{"compound": "a-InGaZnO4 obtained at a quenching rate of 270 K ps⁻¹", "system": "O atom (bonded to 1 In, 1 Ga and 1 Zn; 3.67 Å from the defect) at interstitial H (charge -1; as a hydroxyl; nearest metals Ga at 2.4 Å, In at 2.5 Å, Zn at 2.5 Å, In at 2.8 Å and In at 2.8 Å)", "method": "LAK on r²SCAN geometries", "remark": "such values missed their lab check; a learned potential made the glass; metals trap two of the electrons, and in HSE06 such forms are almost never as stable as charge +1; includes a lasting rearrangement of the glass", "quadrupole coupling C_Q of ¹⁷O [MHz]": 5.32}
{"compound": "non-crystalline In–Ga–Zn oxide with [In]:[Ga]:[Zn] = 2:1:3", "system": "O atom (bonded to 2 In and 1 Zn; to 2 In and 2 Zn without the defect; 2.38 Å from the defect) at an O vacancy holding one H (charge +1; as H on metal; the missing O was bonded to 1 In, 2 Ga and 1 Zn; nearest metals Ga at 1.8 Å, Zn at 2.0 Å, Ga at 2.3 Å, In at 2.6 Å and In at 3.3 Å)", "method": "HSE06 on r²SCAN geometries", "remark": "such values missed their lab check; a learned potential made the glass", "quadrupole coupling C_Q of ¹⁷O [MHz]": 3.74}
{"compound": "non-crystalline In–Ga–Zn oxide with [In]:[Ga]:[Zn] = 2:1:1", "system": "O atom (bonded to 1 Ga and 2 Zn; 3.65 Å from the defect) at interstitial H (charge -1; as H on metal; nearest metals Zn at 1.6 Å, Zn at 1.7 Å, In at 2.6 Å, Ga at 2.9 Å and Zn at 3.2 Å)", "method": "HSE06 on r²SCAN geometries", "remark": "such values missed their lab check; a learned potential made the glass; usually not the lowest form at this charge; includes a lasting rearrangement of the glass", "quadrupole coupling C_Q of ¹⁷O [MHz]": 4.93}
{"compound": "non-crystalline In–Ga–Zn oxide with [In]:[Ga]:[Zn] = 4:2:3", "system": "O atom (bonded to 2 In and 1 Ga; 3.88 Å from the defect) at an O vacancy holding one H (charge -1; as H on metal; the missing O was bonded to 1 In, 1 Ga and 1 Zn; nearest metals Ga at 1.4 Å, In at 1.8 Å, Zn at 2.2 Å, In at 3.2 Å and Zn at 3.3 Å)", "method": "LAK on r²SCAN geometries", "remark": "such values missed their lab check; a learned potential made the glass; it may ionize in a larger cell; metals trap two of the electrons, and in HSE06 such forms are almost never as stable as charge +1; the sign means little, as η is near 1", "quadrupole coupling C_Q of ¹⁷O [MHz]": -3.64}